Calculations on PdP2O6 (Pmna) with DFT-r2SCAN yield an elastic stiffness C44 of 16.3 GPa, an elastic stiffness C55 of 6.5 GPa and an elastic stiffness C66 of 18.3 GPa.